According to a learned potential, on a structure that the potential relaxed and DFT didn't, Zr<sub>2</sub>SiPSe<sub>2</sub> (space group P-4m2) has an equilibrium volume V<sub>0</sub> from ML force field relaxation only (no DFT relaxation) of 17.99 Å³/atom, an E<sub>f</sub> (MLIP energy and geometry, not DFT-relaxed) of -1.281 eV atom⁻¹ and a ΔE<sub>MLIP</sub> vs. competing phases (MLIP-relaxed, not DFT-relaxed) of -8 meV per atom.